V_As near the HfO2/InAs(001) interface (In-terminated InAs), 8.1 Å into the InAs from interface 1, the upper cation-terminated (001) face of InAs against HfO2, site bonded to 4 In by HISS (remark: one site in one model; one charge is only metastable; includes a wider rearrangement of the stack; not converged with the cell's size; the same calculation in HSE06 missed its lab check) => transition level above valence band of InAs (-1/-3) 1.28 eV, transition level above valence band of InAs (-2/-3) 1.13 eV
single gold adatom at an A-type step, with its square microfacet, on Rh(111) by transition-state theory on RPBE with PBEsol's prefactor (remark: the same calculation in r2SCAN+rVV10 missed its lab check on barriers) => rate per path of hopping on the terrace (25 °C) 1.9e+10 s⁻¹, rate per path of hopping on the terrace (100 °C) 4.3e+10 s⁻¹
N on As's site with added H near the interface of Al2O3 on As-terminated In0.5Ga0.5As(001), 3.8 Å into the In0.5Ga0.5As from interface 1, the upper As-terminated (001) face of In0.5Ga0.5As against Al2O3 by HISS (remark: one site in one model; a metastable level in HSE06; includes a wider rearrangement of the stack; the same calculation in HSE06 missed its lab check) => transition level above valence band of In0.5Ga0.5As (0/-1) 0.82 eV
Sn-doped AlP (F-43m, 3.8×10²⁰ cm⁻³, 1.56% of Al sites substituted), neutral dopants in a periodic supercell, undoped r2SCAN lattice parameters, without SOC by TASK on r²SCAN geometries (remark: not checked against measurements) => band velocity relative to the undoped band's (corrected for the array's band folding, at the Fermi surface) 0.94, spectral weight kept by the unfolded band (at the Fermi surface) 90 %, share of the band on Sn (at the Fermi surface) 7.9 %, share of the band on the replaced atom before doping (at the Fermi surface) 0.8 %
SiO2 on Si0.5Ge0.5(001) pseudomorphic to Si, O atom (bonded to 2 Si at 1.62 Å with an angle of 128°; 2.5 Å from the defect's centre; 3.6 Å into the amorphous SiO2 from the interface) at interstitial H (charge 0; spin moment 1 μB; 1.8 Å into the amorphous SiO2 from the interface) in a stack by PBEsol ΔSCF on HSE06 geometries (remark: atoms' shifts narrowly missed their lab check; one small model of the interface; the alloy is an ordered stand-in) => initial-state part of the O 1s shift (relative to the mean line inside the amorphous SiO2 without the defect) -0.10 eV, final-state (screening) part of the O 1s shift (relative to the mean line inside the amorphous SiO2 without the defect) -0.33 eV
aq. H2O2 oxidation of GeH2(OH)-SnH3 (Ge-Sn bond, GeSn cluster model), 3 additional explicit water molecules, 1 M etchant, stepwise oxidation by PBE0-D3(BJ)/SMD//B3LYP-D4 (remark: this method missed its lab check) => Gibbs energy of the reactant complex relative to the separated reactants (25 °C) 18.8 kJ/mol, Gibbs energy of the first transition state relative to the separated reactants (Ge-O forms and 2 H transfers, 25 °C) 87.2 kJ/mol, Gibbs energy of the intermediate relative to the separated reactants (adduct, 25 °C) 84.9 kJ/mol, Gibbs energy of the second transition state relative to the separated reactants (Sn-O forms, Ge-Sn breaks and O-O breaks, 25 °C) 120.2 kJ/mol, Gibbs energy of the product complex relative to the separated reactants (25 °C) -331.1 kJ/mol
amorphous In-Ga-Zn-O (In:Ga:Zn = 1:2:1), Ga atom (bonded to 5 O; to 4 O without the defect; 3.84 Å from the defect) at an O vacancy (charge +2; the missing O was bonded to 1 In, 2 Ga and 1 Zn; nearest metals In at 2.2 Å, Ga at 2.3 Å, Ga at 2.3 Å, Zn at 2.4 Å and Ga at 3.2 Å) by r2SCAN (remark: such values missed their lab check; a learned potential made the glass; includes a lasting rearrangement of the glass) => quadrupole coupling C_Q of ⁷¹Ga -7.2 MHz, field-gradient asymmetry η 0.66
Ti(CH2)(CH3) adsorbed on Si/Ti-terminated Ti5Si3(0001) by rev-vdW-DF2 (remark: this method missed its lab check; the program warned about an electronic state; some starts fell apart, so it may be short-lived) => formation energy (against Ti(s), CH4(g) and H2(g)) 0.05 eV
hexagonal La2O3 (P-3m1), Co on La's site, net spin 6 μB at charge +2 and 5 μB at charge +1 by DD-r²SCAN (remark: the same atoms are lower as another defect; the spin is unsure; such values missed their lab check) => emission width at 0 K (electron capture at charge +2) 0.47 eV
rutile GeO2, Ir replacing Ge, total magnetization (μB): 1 for q = 0, 0 for q = -1 by r²SCAN + one-dimensional multiphonon theory with HSE06 coupling (remark: other routes probably dominate; such values missed their lab check badly, and real capture can be far faster) => direct multiphonon capture cross-section at 300 K (electron capture at charge 0) 7.2e-24 cm², direct multiphonon capture cross-section at 300 K (hole capture at charge -1) 1.1e-18 cm²
the gas-phase reaction Hf(CH3)2Cp2 + cyclo[OSiH2OSiH2OSiH2OSiH2] → Hf(OSiH2OSiH2OSiH2OSiH2(cyclo[CHCHCHCHCH]))(CH3)2Cp, second reactant: a molecular model of a siloxane ring of four Si; surface modeled: silica by PW6B95-D3(BJ)//ωB97X-D3(BJ) (remark: not checked against measurements; another of the model's groups binds in the highest saddle, which may lie too low) => activation enthalpy at 298 K (from separated reactants, singlet path) 141.5 kJ/mol
wurtzite Al0.67Sc0.33N(0001) capacitor with short-circuited Au(001) electrodes, 8 ML (cation planes), zigzag-chain ordered alloy, fcc Au strained in-plane to the film, ideal abrupt interfaces, single domain, interface that P points into by r²SCAN+rVV10 (remark: not checked against measurements) => areal density of contacts from the film's Al to the electrode's Au 9.6 per nm², shortest length of contacts from the film's Al to the electrode's Au 2.57 Å, mean length of contacts from the film's Al to the electrode's Au 2.72 Å, areal density of contacts from the film's Sc to the electrode's Au 9.6 per nm², shortest length of contacts from the film's Sc to the electrode's Au 2.72 Å, mean length of contacts from the film's Sc to the electrode's Au 3.09 Å
amorphous In-Ga-Zn-O (In:Ga:Zn = 2:3:1), Ga atom (neighbours O at 1.84, 1.88 and 1.88 Å; H at 1.54 Å; nearest metal Ga at 2.96 Å; 1.54 Å from the defect) at an O vacancy holding one H (charge -1; as H on metal; the missing O was bonded to 1 In and 2 Ga; nearest metals Ga at 1.7 Å, In at 1.8 Å, Ga at 2.1 Å, Ga at 3.0 Å and Ga at 3.5 Å) by LAK on r²SCAN geometries (remark: such values missed their lab check; a learned potential made the glass; the structure isn't a minimum in HSE06; metals trap two of the electrons, and in HSE06 such forms are almost never as stable as charge +1; includes a lasting rearrangement of the glass) => quadrupole coupling C_Q of ⁷¹Ga 24.5 MHz, field-gradient asymmetry η 0.71
amorphous In-Ga-Zn-O (In:Ga:Zn = 4:1:1), In atom (with a share of the trapped electrons; neighbours O at 2.13, 2.18, 2.19, 2.28 and 2.36 Å; nearest metal In at 2.92 Å; 2.16 Å from the defect) at an O vacancy (charge 0; the missing O was bonded to 4 In; nearest metals In at 1.9 Å, In at 2.2 Å, In at 2.3 Å, In at 2.7 Å and In at 3.9 Å) by r2SCAN (remark: a learned potential made the glass) => gain of s electrons in the atom's sphere (relative to the same atom without the defect) 0.06
surface-fluorinated rutile-type SnO2(110) with an areal F density of 9.3 nm⁻², reaction Sn* + 4 F* + NH3(g) → Sn vacancy + SnF4(NH3)(g) at a top Sn atom (originally bonded to 5 O and 1 F), A = 1.29 nm² per surface cell by HSE06-D3(BJ)//r²SCAN+rVV10 (remark: not checked against measurements; sensitive to the slab's thickness) => overall reaction energy per atom removed 4.46 eV
the reaction CH3C(CH2)(CH3)N* → CH3C(CH2)CH3* + N* on Si-terminated Mo3Si(110) precovered with 14.8 N per nm², 1.35 nm² cell by r²SCAN+rVV10//rev-vdW-DF2 (remark: not checked against measurements; the surface itself rearranges; the layer rearranges into a lower form than its reference; the layer has a lower arrangement that the search missed; may include a further rebuilding of the surface) => reaction energy (each species adsorbed separately) 1.65 eV
amorphous Ga2O3, O atom (bonded to 3 Ga; 3.12 Å from the defect) at interstitial H (charge +1; as a hydroxyl; nearest metals Ga at 2.5 Å, Ga at 2.5 Å, Ga at 2.7 Å, Ga at 2.9 Å and Ga at 3.1 Å) by LAK on r²SCAN geometries (remark: such values missed their lab check; a learned potential made the glass) => quadrupole coupling C_Q of ¹⁷O 5.53 MHz
β-Si3N4(0001) (NH2: 6.0/nm², NH: 6.0/nm²), reaction N-WF3(NH2)2* + NH3 → N-WF2(NH2)3* + HF (co-reactant's ligand exchange; following N-H* + WF6 → N-WF5* + HF and then N-WF5* + NH3 → N-WF4(NH2)* + HF and then N-WF4(NH2)* + NH3 → N-WF3(NH2)2* + HF; the grafted W is bonded to one N of the surface; one surface proton has also moved), lateral cell size 1.50 nm² by RPBE//r²SCAN+rVV10 (remark: r2SCAN+rVV10 missed its lab check on barriers; a higher saddle may lie on the way) => transition-state energy (relative to the separated reactants) 0.72 eV, reverse barrier (from an intermediate) 0.71 eV
polar orthorhombic (Pca21) ZrO2 with Y on 6.25% of the cation sites and H on 3.12% of the anion sites, σ = 0, Zr30Y2O62H2 SQS (one configuration), monodomain, direction 1 = longest axis, direction 3 = +P defined from the fluorite structure by HSE06 (remark: not checked against measurements) => piezoelectric constant e33 -1.26 C/m², piezoelectric constant e31 -1.75 C/m², piezoelectric constant e32 -1.68 C/m², piezoelectric constant e15 -0.27 C/m², piezoelectric constant e24 0.60 C/m²
Si3H8/PF3-covered tetragonal MoSi2(112) (Si-terminated, 4.0 PF3/nm²), lateral cell area: 1.24 nm² by r²SCAN+rVV10//rev-vdW-DF2 (remark: the same calculation in rev-vdW-DF2 missed its lab check on clean surfaces; the surface itself rearranges; the layer rearranges into a lower form than its reference; an adsorbed state may be short-lived; the layer has a lower arrangement that the search missed; the search may have missed a lower arrangement of the layer) => adsorption energy (negative if bound) -0.54 eV, change in adsorption energy from the clean surface (positive if weaker) -0.02 eV
the reaction Ti(N(CH3)2)3(Cp)* + H* → Ti(N(CH3)2)3* + CpH* on Si/Ti-terminated C54-TiSi2(131) (axes a < b < c) by optB88-vdW//rev-vdW-DF2 (remark: the same calculation in rev-vdW-DF2 missed its lab check; an adsorbate's ring lies on the surface, and has nearly left its metal; only an estimate, as no saddle converged) => activation barrier from the separately adsorbed reactants 0.34 eV
interstitial Cl in a stack of amorphous Al2O3 between Ru(0001) electrodes, 2.0 Å from the electrode's outer plane at interface 1, 10.5×10¹³ per cm² by PBEsol (remark: one site in one model; not checked against measurements) => formation energy at the electrode's Fermi level (against Cl2 molecules) -2.52 eV
pristine InP(110) surface, reaction N2H4 → NHNH2* + H* (dissociative adsorption), lateral cell area of 1.47 nm² by rev-vdW-DF2//r²SCAN+rVV10 (remark: not checked against measurements) => adsorption energy before reaction (negative if bound) -1.19 eV, reaction energy (from the separated reactants to the product) -0.53 eV, reaction energy (from the separated reactants to the product, at the best site found) -0.64 eV
amorphous In-Ga-Zn-O (In:Ga:Zn = 1:3:6), Zn atom (bonded to 5 O; to 4 O without the defect; 3.01 Å from the defect) at interstitial H (charge -1; as a hydroxyl; nearest metals Zn at 2.4 Å, Ga at 2.4 Å, Zn at 2.5 Å, Zn at 2.6 Å and Ga at 2.6 Å) by HSE06 on r²SCAN geometries (remark: such values missed their lab check; a learned potential made the glass; metals trap two of the electrons, and in HSE06 such forms are almost never as stable as charge +1; includes a lasting rearrangement of the glass) => quadrupole coupling C_Q of ⁶⁷Zn -8.1 MHz
CdTe, Sb replacing Cd by DD-RSH-CAM (remark: a charge may not be stable; spin-orbit coupling matters here, and is left out; a lower state may be missing) => transition level above valence band (+2/+1) 0.23 eV, transition level below conduction band (+2/+1) 1.73 eV
Si(100)-p(2×2) (clean, buckled dimers), C atom (in C6H18N3Ti; bonded to 3 H and N; C-N 1.44 Å; one of 5 alike) of the adsorbed product of the step Ti(NMe2)4 → Ti(NMe2)3* + NMe2*, adsorption density 0.85 nm⁻² by PBEsol ΔSCF on r²SCAN+rVV10 geometries (remark: not checked against measurements; the product may have lower forms) => core-level C 1s binding-energy shift (relative to C bonded to 3 H and N in gaseous Ti(NMe2)4, a mean over 8 such atoms) 0.12 eV
C vacancy with added 4 H near the interface of nitrided SiO2 on the polar faces of 4H-SiC, depth 3.8 Å into 4H-SiC measured from interface 1, the (0001) Si face of 4H-SiC facing nitrided SiO2 by TASK (remark: one site in one model; one charge is only metastable; the same calculation in HSE06 missed its lab check) => transition level above valence band of 4H-SiC (+1/0) -0.74 eV
a-Ga-Zn-O (cation ratio Ga:Zn = 1:1), O atom (bonded to 1 Ga and 2 Zn; to 1 Ga and 3 Zn without the defect; 2.77 Å from the defect) at an O vacancy holding one H (charge +1; as H on metal; the missing O was bonded to 1 Ga and 3 Zn; nearest metals Zn at 1.7 Å, Zn at 2.0 Å, Ga at 2.1 Å, Zn at 2.9 Å and Ga at 3.4 Å) by HSE06 on r²SCAN geometries (remark: such values missed their lab check; a learned potential made the glass) => quadrupole coupling C_Q of ¹⁷O 3.02 MHz
adsorbed CHCCCC on Al/Ru-terminated RuAl(110) by r²SCAN+rVV10//rev-vdW-DF2 (remark: the same calculation in rev-vdW-DF2 missed its lab check; the slab's lower magnetic state isn't used) => formation energy (against CH4(g) and H2(g)) 7.71 eV
tetragonal P42/nmc ZrO2 with Al substituting 12.5% of the cation sites and charge-compensating vacancies on 3.12% of the O sites, epitaxially strained to the (001) plane of the polar phase at +2% biaxial strain, in its own lowest-energy orientation, single Zr28Al4O62 SQS by r²SCAN+rVV10 (remark: not checked against measurements; the tetragonal cell is distorted, and is tetragonal only on average) => mean optical permittivity 4.70
surface-hydroxylated bixbyite-structured Y2O3(111) bearing 3.1 bridge-bonded OH per nm², surface Y atom (bonded to 6 O, and to O of the adsorbate; 1.5 Å below the adsorbate-free surface's top heavy atom; one of 2 alike) beside reacted HCOOH (split into CHO2 (on Y) and H (on O)), adsorption density 0.52 nm⁻² by HSE06 ΔSCF on r²SCAN+rVV10 geometries (remark: its lab check passed, but had no case like this; its calibration, in a metal, may not carry over; other products may be lower; less sure for a transition metal in a compound) => core-level Y 3d5/2 binding energy (from the vacuum level of the adsorbate-free surface, calibrated to one measured line) 160.56 eV
AlN, Zn-C pair (Zn_Al–C_N), charge -1, spin 1/2, about C3v symmetry, nucleus: C with 3 Al at 1.91 Å and 1 Zn at 2.12 Å, part of the defect and with the most spin by HSE06 => isotropic ¹³C hyperfine coupling a 23.6 MHz, axial ¹³C hyperfine coupling b (A∥ = a + 2b) 52.4 MHz, net spin on the atom (in its Voronoi cell) 0.597 electrons, net s spin on the atom (in its PAW sphere) 0.013 electrons, net p spin on the atom (in its PAW sphere) 0.294 electrons